Computed values

[rev-vdW-DF2] adsorbed BCl3 on clean TiC(100), 0.82 intact molecules per nm²: shortest bond from adsorbate Cl to surface Ti = 2.48 Å
[r²SCAN+rVV10] MoO2Cl2 adsorbed on a fluorinated anatase TiO2(001) surface with 4.7 F per nm² in terminal (singly coordinated) sites, 0.78 intact molecules per nm² (remark: the real surface's reconstruction is left out): shortest bond from adsorbate Cl to surface Ti = 2.51 Å, shortest bond from adsorbate O to surface Ti = 2.00 Å, shortest bond from adsorbate Mo to surface O = 1.97 Å, largest change in Mo-Cl bond length on adsorption = 0.224 Å, largest change in Mo-O bond length on adsorption = 0.100 Å